Simulation summary

near-interfacial N DB site (backed by one Al and two Ga) with hydrogen added to it in the Al$_2$O$_3$/Al$_{0.25}$Ga$_{0.75}$N(0001) heterostructure, at a depth of 1.3 Å in Al$_{0.25}$Ga$_{0.75}$N, measured from interface 2 between its N face (000$\bar{1}$) and Al$_2$O$_3$ by HISS (remark: one site in one model; shallow levels aren't counted; a lower structure may be missing) => defect charge q stable over the whole Al$_{0.25}$Ga$_{0.75}$N bandgap 0.00 e